Calculated properties

With HSE06, we obtain for ordered Ba0.75Ca0.25 [P4/mmm] a calculated E_gap of 0.00 eV.
With r2SCAN, we obtain for the (100) Y2VAsO8 surface [I-4m2] (d_slab = 3.5 Å) a calculated E_gap of 3.92 eV.
Calculations on the (100) LaFeIrSi2 surface [I-4m2] (d_slab = 8.1 Å) with HSE06 yield a calculated E_gap of 0.00 eV.
With HISS, we obtain for Co3Ni2Si5 [P4/mmm] a calculated E_gap of 0.00 eV.
Calculations on La2Pd7PtAl6 [Pm] with WC yield a calculated E_gap of 0.00 eV.
With rev-vdW-DF2, we obtain for Hf2Zr3C2N3 [I4/mmm] a calculated E_gap of 0.00 eV.
With r2SCAN, we obtain for Pt8Ge [I4/mmm] a calculated E_gap of 0.00 eV.
With HISS, we obtain for ScPtGaAl [Cmc21] a calculated E_gap of 0.00 eV.
With HSEsol, we obtain for the (110) Mg3Y2 surface [P4/mmm] (d_slab = 5.3 Å) a calculated E_gap of 0.00 eV.
Calculations on the (001) surface of Ca2PN3 [Cmce] (5.6 Å film) with GW (G₀W₀@r²SCAN) yield a calculated E_gap of 3.85 eV.
Calculations on a thin film exposing the (001) face of SrPd4Bi2 (thickness ≈ 11 Å, indices referred to the ordered cell, As substituted for the outermost Bi) with HSE06 yield a calculated E_gap of 0.00 eV.
With r2SCAN, we obtain for the (100) surface of CdAs2 [Pna21] (10.3 Å film) a calculated E_gap of 1.28 eV. In experiments on bulk CdAs2 (tetragonal, I4122), the band gap is 1.0 eV.
Calculations on the (100) surface of Ti2Pd2Ag [P4/mbm] (7.4 Å film) with PBEsol yield a calculated E_gap of 0.00 eV.
With HSE06, we obtain for the (110) K3NbSe2Te2 surface [Fmm2] (d_slab = 20.2 Å) a calculated E_gap of 2.07 eV.
Calculations on the (100) surface of La2Zn2In [P4/mbm] (7.2 Å film) with r²SCAN+SOC yield a calculated E_gap of 0.00 eV.
With DD-PBE0, we obtain for MgZnHfO4 [Cm] a calculated E_gap of 5.75 eV.